{"formula": "gold", "sg": "Im-3m", "xc": "rSCAN", "remark": "doubtful", "DOS near EF (about ±0.2 eV) [states/eV per atom]": 0.271}
{"formula": "hafnium tungsten nitride HfWN2", "sg": "P-6m2", "xc": "DFT (PBE)", "DOS near EF (about ±0.2 eV) [states/eV per atom]": 0.234, "average band velocity magnitude at EF [10⁵ m/s]": 2.825, "G_VRH [GPa]": 154.2, "Hill Young's modulus EH [GPa]": 392.2, "C11 [GPa]": 542.3, "C12 [GPa]": 194.9}